r2SCAN+SOC gives Ca3PbCu4As4F4 (I4mm) (remark: doubtful: it includes the strain energy of another functional's geometry) an energy of mixing from CaCuAsF and PbCuAsF in the P4/nmm structure of -10.65 meV/atom.